First-principles data

According to r2SCAN+rVV10, an N atom (bonded to N and O) of intact adsorbed N2O on HfO₂(1̄11) (monoclinic, hydroxylated, 2.3 terminal OH nm⁻² + 2.3 bridging OH nm⁻²) (0.76 nm⁻² coverage) has a bond length d(N-N) of 1.12 Å, a N–O bond length of 1.19 Å and a z coordinate relative to the highest non-hydrogen atom of the slab without adsorbate of 1.1 Å.

At the r2SCAN level, a nitrogen interstitial in beta-Si₃N₄ (charge state +2, Cs symmetry) shows a N–N bond length at the defect of 1.171 Å and a total spin moment m_spin of 1 μ_B.